{"formula": "LaAuOSe", "sg": "No. 67", "xc": "r2SCAN", "electrons per atom (filled shells, O 2p)": 4.7, "band centre from the valence band top (filled shells, O 2p) [eV]": -3.65, "electrons per atom (filled shells, Se 4p)": 4.6, "band centre from the valence band top (filled shells, Se 4p) [eV]": -3.15}
{"formula": "Tl₅I₅Br", "sg": "No. 12", "xc": "r2SCAN+rVV10", "electrons per atom (filled shells, Tl 6s)": 1.9, "band centre from the Fermi level (filled shells, Tl 6s) [eV]": -4.20, "electrons per atom (filled shells, Tl 6p)": 1.0, "electrons per atom (filled shells, I 5p)": 5.2, "band centre from the Fermi level (filled shells, I 5p) [eV]": -1.65, "electrons per atom (filled shells, Br 4p)": 5.3}
{"formula": "Hf₃Zr₃FeTe₂", "sg": "No. 189", "xc": "r2SCAN", "electrons per atom (filled shells, Hf 5d)": 3.1, "band centre from the Fermi level (filled shells, Hf 5d) [eV]": -1.93, "electrons per atom (filled shells, Zr 4d)": 3.3, "band centre from the Fermi level (filled shells, Zr 4d) [eV]": -2.10, "electrons per atom (filled shells, Fe 3d)": 6.8, "band centre from the Fermi level (filled shells, Fe 3d) [eV]": -2.18}
{"formula": "C₆H₄N₂O₇U", "sg": "No. 5", "xc": "r2SCAN+rVV10", "electrons per atom (filled shells, U 6d)": 1.7, "band centre from the valence band top (filled shells, U 6d) [eV]": -3.46, "electrons per atom (filled shells, U 5f)": 2.6, "band centre from the valence band top (filled shells, U 5f) [eV]": -1.66, "electrons per atom (filled shells, C 2p)": 2.4, "band centre from the valence band top (filled shells, C 2p) [eV]": -5.50}
{"formula": "CaGa₂P₂", "sg": "No. 194", "xc": "r2SCAN", "electrons per atom (filled shells, Ga 4s)": 1.1, "band centre from the valence band top (filled shells, Ga 4s) [eV]": -7.74, "electrons per atom (filled shells, Ga 4p)": 1.9, "electrons per atom (filled shells, P 3p)": 4.1, "band centre from the valence band top (filled shells, P 3p) [eV]": -3.78}
{"formula": "AuBi₂Sb₂", "sg": "No. 12", "xc": "r2SCAN+rVV10", "electrons per atom (filled shells, Sb 5s)": 1.8, "band centre from the Fermi level (filled shells, Sb 5s) [eV]": -9.15, "electrons per atom (filled shells, Sb 5p)": 3.3, "band centre from the Fermi level (filled shells, Sb 5p) [eV]": -3.11}
{"formula": "Ba₂SiSe₂S₂", "sg": "No. 11", "xc": "r2SCAN+rVV10", "electrons per atom (filled shells, Ba 5p)": 6.0, "band centre from the valence band top (filled shells, Ba 5p) [eV]": -12.04, "electrons per atom (filled shells, Si 3p)": 2.3, "electrons per atom (filled shells, Se 4p)": 5.0, "band centre from the valence band top (filled shells, Se 4p) [eV]": -1.46, "electrons per atom (filled shells, S 3p)": 5.0}
{"formula": "CeMoO4Br", "sg": "Pc", "xc": "r2SCAN+U", "electrons per atom (filled shells, O 2p)": 4.7, "band centre from the valence band top (filled shells, O 2p) [eV]": -4.40, "electrons per atom (filled shells, Br 4p)": 5.4, "band centre from the valence band top (filled shells, Br 4p) [eV]": -2.41}
{"formula": "Ca₂Pt₃ZnSi₄", "sg": "No. 115", "xc": "r2SCAN", "electrons per atom (filled shells, Pt 5d)": 9.1, "band centre from the Fermi level (filled shells, Pt 5d) [eV]": -4.38, "electrons per atom (filled shells, Zn 3d)": 9.9, "band centre from the Fermi level (filled shells, Zn 3d) [eV]": -7.72, "electrons per atom (filled shells, Si 3p)": 3.2, "band centre from the Fermi level (filled shells, Si 3p) [eV]": -3.74}
{"formula": "Y₅Zn₂", "sg": "No. 15", "xc": "r2SCAN", "electrons per atom (filled shells, Y 4d)": 2.2, "band centre from the Fermi level (filled shells, Y 4d) [eV]": -1.21, "electrons per atom (filled shells, Zn 3d)": 9.9, "band centre from the Fermi level (filled shells, Zn 3d) [eV]": -7.32}
{"formula": "La₆Ge₂C", "sg": "No. 14", "xc": "r2SCAN", "electrons per atom (filled shells, La 5d)": 2.0, "band centre from the Fermi level (filled shells, La 5d) [eV]": -1.59, "electrons per atom (filled shells, La 4f)": 0.1, "band centre from the Fermi level (filled shells, La 4f) [eV]": -1.31, "electrons per atom (filled shells, Ge 4s)": 1.4, "band centre from the Fermi level (filled shells, Ge 4s) [eV]": -7.84}
{"formula": "K₂PdVSe₄", "sg": "No. 70", "xc": "r2SCAN+rVV10", "electrons per atom (filled shells, Se 4p)": 4.6, "band centre from the Fermi level (filled shells, Se 4p) [eV]": -2.81}
{"formula": "C₁₁H₁₀ClCuN₃O₂", "sg": "No. 2", "xc": "r2SCAN+rVV10", "electrons per atom (filled shells, N 2p)": 3.4, "band centre from the valence band top (filled shells, N 2p) [eV]": -5.44, "electrons per atom (filled shells, H 1s)": 0.6, "band centre from the valence band top (filled shells, H 1s) [eV]": -6.32, "electrons per atom (filled shells, Cl 3p)": 5.7, "band centre from the valence band top (filled shells, Cl 3p) [eV]": -1.38}
{"formula": "MgTi₃Zn₆", "sg": "No. 11", "xc": "r2SCAN", "electrons per atom (filled shells, Ti 3d)": 3.3, "band centre from the Fermi level (filled shells, Ti 3d) [eV]": -1.56, "electrons per atom (filled shells, Zn 3d)": 10, "band centre from the Fermi level (filled shells, Zn 3d) [eV]": -7.57}
{"formula": "BiAm3Ru4O14", "sg": "R-3m", "xc": "r2SCAN", "electrons per atom (filled shells, Am 5f)": 6.2, "band centre from the Fermi level (filled shells, Am 5f) [eV]": -1.17, "electrons per atom (filled shells, Ru 4d)": 5.9, "band centre from the Fermi level (filled shells, Ru 4d) [eV]": -3.60, "electrons per atom (filled shells, O 2p)": 4.8, "band centre from the Fermi level (filled shells, O 2p) [eV]": -4.71}
{"formula": "AgH₃F₆", "sg": "No. 2", "xc": "r2SCAN+rVV10", "electrons per atom (filled shells, Ag 4d)": 8.9, "band centre from the valence band top (filled shells, Ag 4d) [eV]": -3.18, "electrons per atom (filled shells, H 1s)": 0.3, "band centre from the valence band top (filled shells, H 1s) [eV]": -5.91, "electrons per atom (filled shells, F 2p)": 5.6, "band centre from the valence band top (filled shells, F 2p) [eV]": -2.52}
{"formula": "Y₃Au₂Ga₄", "sg": "No. 12", "xc": "r2SCAN", "electrons per atom (filled shells, Ga 4p)": 2.4, "band centre from the Fermi level (filled shells, Ga 4p) [eV]": -2.95}
{"formula": "V4InGaC2", "sg": "P-6m2", "xc": "r2SCAN", "electrons per atom (filled shells, V 3d)": 3.9, "band centre from the Fermi level (filled shells, V 3d) [eV]": -2.59, "electrons per atom (filled shells, In 5s)": 1.1, "band centre from the Fermi level (filled shells, In 5s) [eV]": -6.29, "electrons per atom (filled shells, In 5p)": 2.3, "band centre from the Fermi level (filled shells, In 5p) [eV]": -3.85}
{"formula": "Mg₃Rh₅P₂", "sg": "No. 127", "xc": "r2SCAN", "electrons per atom (filled shells, Rh 4d)": 8.5, "band centre from the Fermi level (filled shells, Rh 4d) [eV]": -3.01, "electrons per atom (filled shells, P 3p)": 3.5, "band centre from the Fermi level (filled shells, P 3p) [eV]": -6.06}
{"formula": "Sc2Ni2In", "sg": "P4/mbm", "xc": "r2SCAN", "electrons per atom (filled shells, In 5p)": 2.6, "band centre from the Fermi level (filled shells, In 5p) [eV]": -2.65}
{"formula": "ZrAuAl", "sg": "P63mc", "xc": "r2SCAN", "electrons per atom (filled shells, Zr 4d)": 3.1, "band centre from the Fermi level (filled shells, Zr 4d) [eV]": -2.40, "electrons per atom (filled shells, Au 5d)": 9.5, "band centre from the Fermi level (filled shells, Au 5d) [eV]": -5.79, "electrons per atom (filled shells, Al 3p)": 2.6, "band centre from the Fermi level (filled shells, Al 3p) [eV]": -3.01}
{"formula": "La₅RuIr₂", "sg": "No. 8", "xc": "r2SCAN", "electrons per atom (filled shells, La 5d)": 2.0, "band centre from the Fermi level (filled shells, La 5d) [eV]": -2.12, "electrons per atom (filled shells, La 4f)": 0.2, "band centre from the Fermi level (filled shells, La 4f) [eV]": -1.96, "electrons per atom (filled shells, Ru 4d)": 7.4, "band centre from the Fermi level (filled shells, Ru 4d) [eV]": -2.01}
{"formula": "AgAu₆Ga", "sg": "No. 38", "xc": "r2SCAN", "electrons per atom (filled shells, Ga 4p)": 2.5, "band centre from the Fermi level (filled shells, Ga 4p) [eV]": -4.04}
{"formula": "Ba₂SrYS₄", "sg": "No. 10", "xc": "r2SCAN+rVV10", "electrons per atom (filled shells, Ba 5p)": 6.0, "band centre from the Fermi level (filled shells, Ba 5p) [eV]": -14.37, "electrons per atom (filled shells, Y 4d)": 1.9, "electrons per atom (filled shells, S 3p)": 5.2, "band centre from the Fermi level (filled shells, S 3p) [eV]": -4.18}